Simulation summary

DFT (r2SCAN) gives Cs5BaMg6Mn6Bi12 (Pmm2) a ρ of 6.15 g cm⁻³, an energy relative to competing phases of 23 meV/atom, an atomisation energy per atom of 2.50 eV/atom and a Fermi-level density of states of 0.26 per eV per atom.
r²SCAN+rVV10 predicts that MnHf$_3$Te$_4$ (P-3m1, no. 164) (no spin) has a ρ of 8.50 g cm⁻³, an atomisation energy per atom of 4.55 eV/atom and a Fermi-level density of states of 0.637 per eV per atom.
Experimentally, Ge3N4 (hexagonal) has a density of 5.25 g/cm³ (powder, 298 K). DFT (r2SCAN) predicts that Ge$_3$N$_4$ (P-43m, no. 215) has a ρ of 5.57 g cm⁻³ and an atomisation energy per atom of 4.38 eV/atom.
DFT (r2SCAN) gives MgVO2 (P21/c) a ρ of 4.70 g cm⁻³, an energy relative to competing phases of 171 meV/atom and an atomisation energy per atom of 5.46 eV/atom.
DFT (r2SCAN) predicts that W$_2$NiCu (P1, no. 1) has a ρ of 15.15 g cm⁻³, an energy relative to competing phases of 54 meV/atom, an atomisation energy per atom of 6.09 eV/atom and a Fermi-level density of states of 0.54 per eV per atom.
r²SCAN+U predicts that Cu$_2$MnTiO$_6$ (P1, no. 1) has a ρ of 5.50 g cm⁻³.
r²SCAN+rVV10 gives BiSnGeO5 (P1) a ρ of 8.02 g cm⁻³, an energy relative to competing phases of 69 meV/atom and an atomisation energy per atom of 4.71 eV/atom.
r²SCAN+U+rVV10 gives NiMo2O7 (P21/c) a ρ of 5.14 g cm⁻³ and an energy relative to competing phases of 51 meV/atom.
r²SCAN+U+rVV10 predicts that KMn$_3$O$_6$ (Cmcm, no. 63) has a ρ of 3.58 g cm⁻³ and an energy relative to competing phases of 25 meV/atom.
DFT (r2SCAN) predicts that Ga$_3$WN$_5$ (P2$_1$, no. 4) has a ρ of 6.55 g cm⁻³, an energy relative to competing phases of 157 meV/atom and an atomisation energy per atom of 4.93 eV/atom.
DFT (r2SCAN) predicts that ReSi$_3$ (Pm-3n, no. 223) (no spin) has a ρ of 8.48 g cm⁻³, an atomisation energy per atom of 5.22 eV/atom and a Fermi-level density of states of 0.296 per eV per atom.
r²SCAN+rVV10 predicts that Sn$_2$RuSe$_6$ (C2/m, no. 12) has a ρ of 6.19 g cm⁻³, an energy relative to competing phases of 248 meV/atom, an atomisation energy per atom of 3.55 eV/atom and a Fermi-level density of states of 0.42 per eV per atom.
r²SCAN+rVV10 gives Mg$_2$NiP$_2$ (P6$_3$/mmc, no. 194) a ρ of 3.65 g cm⁻³, an energy relative to competing phases of 154 meV/atom, an atomisation energy per atom of 3.69 eV/atom and a Fermi-level density of states of 0.32 per eV per atom.
DFT (r2SCAN) predicts that V$_3$O$_4$ (I4$_1$/amd, no. 141) has a ρ of 4.80 g cm⁻³ and an energy relative to competing phases of 8 meV/atom.
DFT (r2SCAN) gives Ta2MnFe3 (R-3m) a ρ of 12.04 g cm⁻³, an energy relative to competing phases of 18 meV/atom, an atomisation energy per atom of 5.61 eV/atom and a Fermi-level density of states of 0.73 per eV per atom.
r²SCAN+rVV10 predicts that Rh$_2$GeS$_5$ (Pnnm, no. 58) has a ρ of 5.11 g cm⁻³, an energy relative to competing phases of 160 meV/atom, an atomisation energy per atom of 4.28 eV/atom and a Fermi-level density of states of 0.60 per eV per atom.